Simulation summary

According to MACE-MPA-0 (machine-learned potential), HfZrTiN3 (I4mm) has an elastic tensor component C44 of 105.9 GPa, a Poisson's ratio νH in the Hill approximation of 0.292, an aggregate compressional wave velocity VP of 7.087 km/s, a polycrystalline shear wave velocity of 3.844 km/s and a ΘD (elastic) of 569.0 K.